Calculated properties

binary-encounter-Bethe (BEB) theory on Hartree-Fock orbitals with an ωB97M-V threshold run on gaseous Zr(OMe)3(OSiMe3), name: trimethoxo(trimethylsiloxo)zirconium (remark: not checked against measurements) finished: maximum total EI cross section = 29.7 Å², electron energy at the peak of the ionisation cross section = 81 eV
binary-encounter-Bethe (BEB) theory on G0W0 levels//ωB97X-D3(BJ) run on gaseous MoO2(NMe2)2, name: bis(dimethylamido)dioxomolybdenum (remark: not checked against measurements) finished: maximum total EI cross section = 24.7 Å², electron energy at the peak of the ionisation cross section = 80 eV
binary-encounter-Bethe (BEB) theory on Hartree-Fock orbitals with an ωB97M-V threshold run on gaseous SiPh, name: phenylsilicon (remark: this method missed its lab check) finished: maximum total EI cross section = 16.6 Å²
binary-encounter-Bethe (BEB) theory on Hartree-Fock orbitals with an ωB97M-V threshold run on gaseous AsF, name: arsenic monofluoride (remark: this method missed its lab check) finished: maximum total EI cross section = 4.58 Å²
binary-encounter-Bethe (BEB) theory on G0W0 levels//ωB97X-D3(BJ) run on gaseous ZnMe(OMe), name: methoxo(methyl)zinc (remark: this method missed its lab check) finished: maximum total EI cross section = 11.0 Å²
binary-encounter-Bethe (BEB) theory on Hartree-Fock orbitals with an ωB97M-V threshold run on gaseous InH3(OH2), name: aquatrihydridoindium (remark: this method missed its lab check) finished: maximum total EI cross section = 7.82 Å²
binary-encounter-Bethe (BEB) theory on G0W0 levels//ωB97X-D3(BJ) run on gaseous Te(SiMe3)F, name: fluoro(trimethylsilyl)tellurium (remark: this method missed its lab check) finished: maximum total EI cross section = 19.1 Å²
binary-encounter-Bethe (BEB) theory on G0W0 levels//ωB97X-D3(BJ) run on gaseous dmamp, name: 1-dimethylamino-2-methyl-2-propoxyl radical (remark: this method missed its lab check) finished: maximum total EI cross section = 21.5 Å²
binary-encounter-Bethe (BEB) theory on G0W0 levels//ωB97X-D3(BJ) run on gaseous TePhCl, name: chloro(phenyl)tellurium (remark: this method missed its lab check) finished: maximum total EI cross section = 22.8 Å²
binary-encounter-Bethe (BEB) theory on G0W0 levels//ωB97X-D3(BJ) run on gaseous Se(CF3)2, name: bis(trifluoromethyl)selenium (remark: this method missed its lab check) finished: maximum total EI cross section = 13.2 Å²
binary-encounter-Bethe (BEB) theory on G0W0 levels//ωB97X-D3(BJ) run on gaseous PH2F, name: fluorophosphine (remark: this method missed its lab check) finished: maximum total EI cross section = 5.13 Å²
binary-encounter-Bethe (BEB) theory on Hartree-Fock orbitals with an ωB97M-V threshold run on gaseous GeH2(SiH3), name: dihydrido(silyl)germanium (remark: this method missed its lab check) finished: maximum total EI cross section = 9.08 Å²